Simulation summary

At the MS2 level, the Mg$_2$Pb$_3$S$_3$Se$_2$(11$\bar{2}$0) surface in R3m, No. 160 (thickness t = 4.0 Å) shows a valence band maximum below the vacuum level of 5.42 eV.
According to PET-OMat-S (machine-learned potential), Hf$_5$MoN$_6$ in P$\bar{6}$2m, No. 189 has a B$_0$ of 261 GPa.
According to HSEsol, Tl$_2$TaNbO$_2$Br$_8$ in P1, No. 1 has a calculated electronic band gap of 1.79 eV.
At the rVV10 level, a sheet of Sn2ZrF8 in C2/m (1 layer) shows a mean nearest-neighbour distance of 2.074 Å, a thickness between the outermost atoms of 3.131 Å, a unit-cell parameter a of 7.563 Å and a unit-cell edge length b of 9.619 Å.
According to DFT-LDA, Hf$_{Zr}$ in ZrPdSi in Pnma, No. 62 (sublattice concentration 1/8) has a calculated electronic gap between occupied and empty levels of 0.000 eV.
According to DFT (r2SCAN), the Mg$_2$Rh$_3$In(100) surface in Cmmm, No. 65 (thickness t = 11.0 Å) has a mean density of states in a window of roughly ±0.2 eV centred on E$_F$ of 0.460 states/eV per atom.
At the DFT (r2SCAN) level, MgSc$_2$Hf in R$\bar{3}$m, No. 166 shows a unit-cell parameter a of 3.230 Å, a cell parameter along the c axis of 31.48 Å, a mass per unit volume of 5.126 g/cc, a mean nearest-neighbour distance of 3.168 Å and a smallest interatomic separation of 3.148 Å.
According to DFT (PBEsol), Li$_{i}^{0}$ in potassium hexachlorocadmate (K$_4$CdCl$_6$) in R$\bar{3}$c, No. 167 (periodic cell with 44 atoms) (remark: doubtful: the moment doesn't fit the electron count, so bands are partly filled on this k-mesh) has a net spin magnetization integrated over the cell of 0.750 μB and a maximum atom-resolved spin moment of 0.124 μB.
At the DFT (r2SCAN) level, Ag$_{Zn}$ in Sc$_4$Ir$_2$PdZn in R$\bar{3}$m, No. 166 (sublattice concentration 1/4) shows a unit-cell parameter a of 4.608 Å, a cell parameter along the c axis of 22.60 Å, an average distance from the dopant site to its 8 nearest neighbors of 2.846 Å and a relative change in volume per atom of 0.471 %.
According to HSE03, Ge$_{Rh}^{0}$ in Y$_3$RhGe$_3$ in P$\bar{1}$, No. 2 (periodic cell with 28 atoms) has a mean density of states in a window of roughly ±0.4 eV centred on E$_F$ of 0.451 states/eV per atom.
At the SevenNet-l3i5 (machine-learned potential) level, Hf$_2$CoNiSi$_4$ in Pm, No. 6 shows a volume of 14.3 A^3/atom.
According to DFT (PBEsol), Ti$_{Sb}^{0}$ in Ti$_4$SiC$_2$Sb in P$\bar{6}$m2, No. 187 (periodic cell with 32 atoms) has a mean density of states in a window of roughly ±0.4 eV centred on E$_F$ of 0.550 states/eV per atom.
According to hybrid DFT (HSE06), the SrAgVTe$_3$(010) surface in P2$_1$/m, No. 11 (thickness t = 4.2 Å) has a valence band maximum below the vacuum level of 5.37 eV.
According to DFT (PBEsol), TeSO4 in Ima2 has a volume of 14.8 A^3/atom.
At the DFT (r2SCAN) level, S$_{O}$ in Cs$_2$MoOCl$_5$ in I4mm, No. 107 (sublattice concentration 1/4) shows a calculated largest eigenvalue gap in the neighborhood of the Fermi level of 1.100 eV and a calculated electronic gap between occupied and empty levels of 1.100 eV.
At the DFT (r2SCAN) level, Ge$_{O}$ in bromellite (beryllia) (sublattice concentration 1/24) (remark: doubtful: two programs disagree under PBEsol) shows a maximum atom-resolved spin moment of 0.764 μB.